Simulation summary

the gas-phase protolysis Al(CH3)2Cl + CH3OH → Al(CH3O)(CH3)Cl + CH4
functional: CCSD(T)//ωB97X-D3(BJ)
remark: the same calculation in ωB97M-V missed its lab check on activation energies
298 K activation enthalpy for the singlet channel measured from the separated-reactant asymptote: -20.5 kJ/mol

clean (-111) face of HfO2 in the monoclinic phase, C atom (bonded to 2 H, C and Zn, and to Hf of the surface) of intact adsorbed ZnEt2, surface coverage 0.76 nm⁻²
functional: r2SCAN ΔSCF on r2SCAN+rVV10 geometries
remark: not checked against measurements
core-level C 1s binding-energy shift (relative to C bonded to 2 H, C and Zn in gaseous ZnEt2): -0.79 eV
initial-state part of the C 1s shift (relative to C bonded to 2 H, C and Zn in gaseous ZnEt2): 0.49 eV
final-state (screening) part of the C 1s shift (relative to C bonded to 2 H, C and Zn in gaseous ZnEt2): -1.28 eV

reactant complex of the gas-phase reaction MoH2Cp2 + B(OH)(OSiH3)2 → MoH(OB(OSiH3)2)Cp2 + H2, singlet; second reactant: a molecular model of boron's hydroxyl; surface modeled: silica
functional: ωB97M-V//ωB97X-D3(BJ)
remark: not checked against measurements
relative enthalpy at 298 K (vs. separated reactants): -36.8 kJ/mol

AlN (0001) face bearing NH3 on one in four first-layer Al atoms and NH2 on all the others, once it has adsorbed 8.0 HF/nm², surface area of 1.00 nm² per cell
functional: HSE06//r2SCAN+rVV10
remark: the polar slab has an unscreened field
change in the vacuum level from the unmodified surface, with potentials aligned deep in the slab: 0.92 eV

Al(N(CH3)2)2(CH3O) adsorbed on Al-terminated Al3Ta(110)
functional: detailed balance with unit sticking on RPBE//rev-vdW-DF2
remark: the same calculation in rev-vdW-DF2 missed its lab check on binding energies
log10 k_des(200 °C) in s⁻¹: 4.0
log10 k_des(300 °C) in s⁻¹: 7.0
log10 k_des(400 °C) in s⁻¹: 9.1

gaseous GeMe4, name: tetramethylgermane
functional: ωB97M-V without VV10//ωB97X-D3(BJ)
remark: not checked against measurements
α_iso (static, electronic): 12.4 Å³

the gas-phase dissociative electron attachment e⁻ + In(OAc)2 → In(OAc) + OAc⁻
functional: PBE0-D3(BJ)//ωB97X-D3(BJ)
remark: not checked against measurements
0 K thermochemical threshold energy: -1.03 eV

rutile SnO2 (P42/mnm), Mg on Sn's site, charge -2, no free-carrier scattering, averaged over directions
functional: HSE06 (partly with r2SCAN force constants) + T-matrix and Boltzmann transport
remark: the same calculation in r2SCAN missed its lab check on dopants that give free carriers; the defect's scattering is probably a little low
phononic thermal conductivity at 300 K with 1 × 10¹⁷ defects per cubic centimeter: 47.7 W m-1 K-1
phonon thermal conductivity at 300 K and a defect density of 1 × 10¹⁸ cm⁻³: 47.6 W m-1 K-1
lattice thermal conductivity (LTC) with 1 × 10^19 defects/cm^3 at T = 300 K: 46.3 W m-1 K-1
300 K lattice thermal conductivity at a defect density of 1E20 cm-3: 38.1 W m-1 K-1
300 K lattice thermal conductivity at a defect density of 1E21 cm-3: 19.4 W m-1 K-1

AlZnY (P6_3/mmc), geometry optimized at the r²SCAN level
functional: HSE06 + Boltzmann transport with a constant mean free path
remark: not checked against measurements
orbital MR (B ⊥ I, Bλ = 100 T nm, three-axis average): 2.5 %
orbital MR (B ⊥ I, Bλ = 1000 T nm, three-axis average): 62 %
ordinary (orbital) longitudinal magnetoresistance averaged over three axes at a field–mean-free-path product of 100 T nm: 1.0 %
ordinary (orbital) longitudinal magnetoresistance averaged over three axes at a field–mean-free-path product of 1000 T nm: 21 %

layered hexagonal (held flat) GaN with As on 8.33% of the anion sites, supercell of Ga48N44As4, σ_ij = 0 for all components
functional: r2SCAN+rVV10
remark: the same calculation in HSE06 missed its lab check
calculated electronic band gap (counting any defect levels): 1.4 eV

RuCp2 adsorbed on bare θ-TaN(0001), ending in Ta, coverage 1.12 per nm², intact
functional: r2SCAN+rVV10
remark: the program warned about an electronic state; partly dissociated, with a bond stretched by over 18%; the surface is metastable, as it has a lower form
shortest bond from adsorbate Ru to surface Ta: 2.59 angstrom
shortest bond from adsorbate C to surface Ta: 2.25 angstrom
shortest bond from adsorbate H to surface Ta: 1.98 angstrom
largest change in ruthenium-carbon bond length on adsorption: 0.801 angstrom
largest change in carbon-carbon bond length on adsorption: 0.099 angstrom
largest change in carbon-hydrogen bond length on adsorption: 0.092 angstrom

a-SiO2 with an OH site density of 4.1 sites/nm², reaction O-H* + MoO2Cl2 → O-MoO2Cl* + HCl at a full inhibitor layer of butyltrihydroxysilane (bound by Si(nBu)(OH)3 + H* → SiC4H11O2* + H2O; 2.8 per nm²), less one molecule per cell,, 10 Pa gas pressure, 1.45 nm² cell
functional: transition-state theory on r2SCAN+rVV10
remark: not checked against measurements; one patch of a glass that a learned potential made; the slab has a lower form; with estimated vibrations
400 °C desorption rate constant of the gaseous product, as log10(k/s⁻¹): 12.8
log10 of the probability of reaction per gas-surface collision at 400 °C: -0.9

wurtzite Al0.75Sc0.25N containing 8.33 at.% boron relative to total cations, single-domain (0001) epitaxial film, 0% biaxial strain, alloy modeled by one Al32Sc12B4N48 SQS
functional: r2SCAN+rVV10
clamped-ion piezoelectric stress constant e33: -0.53 C/m²
e33^int: 2.78 C/m²
clamped-ion elastic constant C33: 414 GPa

amorphous In2O3, O atom (bonded to 3 In; 3.62 Å from the defect) at an O vacancy holding one H (charge -1; as H on metal; the missing O was bonded to 3 In; nearest metals In at 1.8 Å, In at 1.9 Å, In at 2.2 Å, In at 3.5 Å and In at 3.5 Å)
functional: LAK on r2SCAN geometries
remark: such values missed their lab check; a learned potential made the glass; it may ionize in a larger cell; metals trap two of the electrons, and in HSE06 such forms are almost never as stable as charge +1; the sign means little, as η is near 1
¹⁷O C_Q: 3.82 MHz

wurtzite cadmium sulfide (P6_3mc), Si at the S position (SiS)
functional: HSE06 hybrid DFT
remark: a further charge may be stable
upper limit of the stable charge-state range: 4 e
lowest thermodynamically stable charge state: -1 e

Al2O3 (amorphous, 7.2 surface OH per nm²), N atom (in C10H31N5Ta; bonded to 2 C and Ta; one of 4 alike) of reacted Ta(NMe2)5 (turned into C10H31N5Ta (with H from the slab, on O)), surface coverage 0.45 nm⁻²
functional: HSE06 ΔSCF on r2SCAN+rVV10 geometries
remark: not checked against measurements; one small patch, and a learned potential made the glass; the surface is metastable, as it has a lower form; other products may be lower
core-level N 1s binding-energy shift (relative to N bonded to 2 C and Ta in gaseous Ta(NMe2)5, the mean over its unlike such atoms): 0.04 eV

HfO2 on Si(001) with an interfacial SiO2 layer, model's 3 O atoms bonded to two Hf and one Si in the amorphous SiO2 on the channel's lower face in a stack
functional: PBEsol on HSE06 geometries
remark: atoms' shifts narrowly missed their lab check; one small model of the interface; includes this model's interface dipole
site-averaged O 1s core-level binding-energy shift (initial-state approximation, referenced to the mean inside the amorphous SiO2 layer on the upper face of the channel): 0.25 eV
minimum initial-state O 1s core-level shift relative to the mean binding energy inside the amorphous SiO2 on the top surface of the channel: 0.10 eV
max ΔBE_initial(O 1s) vs. the interior average of a-SiO2 on the upper channel surface: 0.43 eV

gaseous MoBr4
functional: PBE0-D3(BJ)
dipole moment: 0.00 D
E(HOMO): -7.07 eV
calculated energy difference between the LUMO and the HOMO: 3.52 eV
E_ZPE: 9.1 kJ/mol
S°(298 K): 406 J/(mol K)
strongest IR band position (harmonic): 323 cm-1

amorphous In-Ga-Zn oxide (In:Ga:Zn = 2:1:1), H atom (neighbours Zn at 1.65 Å (which has 3 O), In at 2.04 Å (5 O); nearest O at 2.78 and 2.94 Å) at an O vacancy holding one H (charge +1; as H on metal; the missing O was bonded to 1 In, 1 Ga and 1 Zn; nearest metals Zn at 1.7 Å, In at 2.1 Å, Ga at 2.5 Å, Ga at 3.0 Å and Zn at 3.6 Å)
functional: LAK on r2SCAN geometries
remark: such values missed their lab check, which had only other elements; a learned potential made the glass; includes a lasting rearrangement of the glass
²H NMR quadrupolar coupling parameter C_Q: 0.059 MHz
EFG asymmetry parameter η: 0.29

SiO2/Si0.5Ge0.5(001) system with the in-plane lattice parameter fixed to that of Si, O atom (bonded to 2 Si at 1.63 to 1.66 Å with an angle of 130°; 3.4 Å from the defect's centre; 0.8 Å into the amorphous SiO2 from the interface) at a Si dangling bond (backed by two Si and one Ge) (charge 0; spin moment 1 μB; 0.8 Å into the Si0.5Ge0.5 from the interface) in a stack
functional: HSE06 ΔSCF
remark: atoms' shifts narrowly missed their lab check; one small model of the interface; the alloy is an ordered stand-in; the mean of any spin-split line
O 1s CLS vs. the same atom with the defect absent: -0.01 eV

P-doped silica glass (PSG, atomic P/Si = 1/8, Si32P4O74 supercell), reaction P-O + NH3 → P-NH2 + H-O of one molecule with one P-O bond, for cleavage of one typical 1.57 Å bond between the P under attack (bound to 4 O) and the departing O (bound to 1 P and 1 Si, bond angle 134°)
functional: r2SCAN on r2SCAN+rVV10 geometries
remark: barely checked against measurements; the glass is a bond-switching model; probably about 0.2 eV too low, to judge by coupled cluster on molecules; the highest of 2 saddles; the H passes by way of another atom; a higher saddle may lie on the way
transition state energy E_TS (referenced to the free gas and pristine glass): 1.64 eV
E_a (from the molecule's lowest state next to the bond): 1.86 eV

acid hydrolysis of the Si–C bond in Si(OH)3-CH2SiH3 (a cluster model of SiC or SiCO) by H3O⁺ in aqueous solution, dissociative mechanism, 2 additional explicit waters, etchant concentration 1 mol/L
functional: r2SCAN-D4/SMD//B3LYP-D4
remark: this method missed its lab check; the change with temperature is unreliable; probably too high, as the hydronium must stay beside the bond
log10 k (Eyring, per bond, k in s⁻¹, 80 °C, 1 M etchant): -8.6
log10 k (Eyring, per bond, k in s⁻¹, 160 °C, 1 M etchant): -6.3

gaseous CuCl(SMe2)⁻, doublet, rearranged, anion of: chloro(dimethyl sulfide)copper
functional: ωB97X-D3(BJ)
ZPE correction: 2.030 eV

polar orthorhombic (Pca21) ZrO2 with Cr on 6.25% of the cation sites and compensating vacancies on 1.56% of the O sites, stress-free, one quasi-random Zr30Cr2O63 cell
functional: HSE06 on r2SCAN+rVV10 geometries
remark: not checked against measurements
calculated electronic band gap (counting any defect levels): 4.4 eV